First-principles data

Y6Rh2Sn in Immm; r2SCAN meta-GGA; average interband contribution to Im(ε) in the 800–2500 nm range: 35
Zr2NiGa3 in Cm; r2SCAN meta-GGA; average interband contribution to Im(ε) in the 800–2500 nm range: 32